Simulation summary

formula, symmetry, case, functional, calculated lowest direct bandgap [eV]
TiSi2O6, C2, -, HSE06, 6.012
Mo2SSe2Te, Cm, P = 4 GPa, LAK, 1.076
α-lithium oxide, -, -, HSE06+D3(BJ), 7.115
B1 magnesium sulfide, -, "biaxial ε∥ = -1%, (001) plane", B3LYP, 5.516